DFT results

| crystal | space group | system | theory | remark | result |
|---|---|---|---|---|---|
| orthorhombic MnPd5 | #65 | - | r2SCAN | - | lowest optical phonon frequency at Γ (imaginary shown as negative) 119.6 1/cm |
| trigonal BaZnO2 | #152 | -3% uniaxial strain parallel to [1-100] | r2SCAN | - | lowest optical phonon frequency at Γ (imaginary shown as negative) 75.31 1/cm |
| LaFeGa5 | P4/mmm | on the lattice of ScFeGa5 | HSE06 | - | lowest optical phonon frequency at Γ (imaginary shown as negative) 81.42 1/cm |
| rhombohedral PbSnS2 | #166 | - | PBEsol | - | lowest optical phonon frequency at Γ (imaginary shown as negative) 48.04 1/cm |
| trigonal Cu2AuSn2 | #156 | P = 3 GPa | HSE06 | - | lowest optical phonon frequency at Γ (imaginary shown as negative) 44.02 1/cm |
| orthorhombic Co4HfNbSi4 | #65 | +2.4% axial strain along [100] at fixed cross-section | HSE06 | - | lowest optical phonon frequency at Γ (imaginary shown as negative) 112.2 1/cm |
| trigonal GeGaSbSe | #156 | - | LDA | doubtful: it relaxed to a cell whose proportions differ from the given one's by over 8% | lowest optical phonon frequency at Γ (imaginary shown as negative) 49.86 1/cm |
| W2MoC3 | Cm | - | PBEsol | - | lowest optical phonon frequency at Γ (imaginary shown as negative) 191.3 1/cm; electron-phonon coupling parameter 0.161; mean free path le of conduction electrons at room temperature 23.59 nm |
| hexagonal La2CSe | #194 | - | PET-OMAD-S (machine-learned potential) | - | lowest optical phonon frequency at Γ (imaginary shown as negative) -72.29 1/cm |
| tetragonal MgScHf2N | #123 | - | PET-MAD-S 1.6 (machine-learned potential) | - | lowest optical phonon frequency at Γ (imaginary shown as negative) 134.2 1/cm |
| Heusler MnCo2Si | #225 | - | HSE06 | - | lowest optical phonon frequency at Γ (imaginary shown as negative) 277.7 1/cm |
| SrMg2H6 | P4/mmm | at 8 GPa | PBEsol | doubtful: two programs disagree under PBEsol | lowest optical phonon frequency at Γ (imaginary shown as negative) -172.7 1/cm |
| tetragonal Zn2Al | #139 | - | r2SCAN | - | lowest optical phonon frequency at Γ (imaginary shown as negative) 109.2 1/cm |
| rhombohedral As | - | - | rVV10 | - | lowest optical phonon frequency at Γ (imaginary shown as negative) 180.7 1/cm |
| NaLuTe2 | P-3m1 | - | PET-OMat-S (machine-learned potential) | - | lowest optical phonon frequency at Γ (imaginary shown as negative) 82.68 1/cm; average κL at room temperature 1.515 W m⁻¹ K⁻¹; lattice thermal conductivity perpendicular to the c axis at room temperature 1.893 W m⁻¹ K⁻¹; lattice contribution to the c-axis thermal conductivity at room temperature 0.758 W m⁻¹ K⁻¹; isotropic average of the lattice thermal conductivity tensor at room temperature in the absence of isotopic disorder 1.522 W m⁻¹ K⁻¹ |
| trigonal InGa2TeSe2 | #156 | - | rVV10 | - | lowest optical phonon frequency at Γ (imaginary shown as negative) 15.55 1/cm |
| tetragonal KNaMgTe2 | #119 | - | WC | - | lowest optical phonon frequency at Γ (imaginary shown as negative) 54.58 1/cm |
| Bi2SiO5 | Cmc21 | +2.4% shear strain between [001] and [010] | PBEsol | - | lowest optical phonon frequency at Γ (imaginary shown as negative) 60.31 1/cm; average high-frequency dielectric constant 5.013; n∞ (orientational average) 2.239 |
| HP1-SiS2 | - | - | HSE06+D3 | - | lowest optical phonon frequency at Γ (imaginary shown as negative) 76.30 1/cm |
| monoclinic BaSrBi2O2Te3 | #8 | - | MACE-MPA-0 (machine-learned potential) | - | lowest optical phonon frequency at Γ (imaginary shown as negative) 42.38 1/cm |
| trigonal Sn2TeMoS8 | #156 | - | rVV10 | - | lowest optical phonon frequency at Γ (imaginary shown as negative) -79.21 1/cm |
| tetragonal AgAu2In | #123 | - | PET-OMAD-S (machine-learned potential) | doubtful: it relaxed to a cell whose proportions differ from the given one's by over 8% | lowest optical phonon frequency at Γ (imaginary shown as negative) 50.35 1/cm |
| cubic RuRhGaGe | #216 | - | PBEsol | - | lowest optical phonon frequency at Γ (imaginary shown as negative) 175.5 1/cm; electron-phonon coupling parameter 0.149; mean free path le of conduction electrons at room temperature 16.59 nm |
| L21 TiCo2Al | - | - | r2SCAN | - | lowest optical phonon frequency at Γ (imaginary shown as negative) 237.5 1/cm |